Computed values

r2SCAN+rVV10 predicts that the band of the bend of OH bonded to Si (the higher in wavenumber of 2 such; one mode per cell) at the reacting site after the step Mg-O-H* + Hf(NMe2)4 → Mg-O-Hf(NMe2)3* + HNMe2 (earlier: MgCp2 binds at O-H and loses Cp as CpH, then H2O replaces the grafted group's Cp with OH, releasing CpH) on alpha-cristobalite SiO2 (101) surface carrying 4.9 × 10¹⁴ single silanols/cm² (1.6 nm² cell) (remark: such values missed their lab check in r2SCAN+rVV10; the product may have lower forms) has a harm. freq. of 1185 cm^-1 and a harmonic wavenumber with deuterium substituted for hydrogen of 869 cm^-1.